HSEsol predicts that KZrF5 in Immm has a calculated energy band gap of 8.23 eV.